Computed values

| formula | case | theory | remark | nuclear quadrupole coupling constant for niobium-93 [MHz] |
|---|---|---|---|---|
| baddeleyite-type HfO2 | fluorine–niobium complex (F_O–Nb_Hf), charge -1, spin 1/2, on the O site with 3 Hf at a mean 2.08 Å, about C1 symmetry, nucleus: Nb with 6 O at 2.10 to 2.28 Å and 1 F at 2.24 Å, part of the defect and with the most spin | DD-PBE0 on HSE06 geometries | not checked against measurements; this charge is never the stable one; the sign means little, as η is near 1 | 32.5 |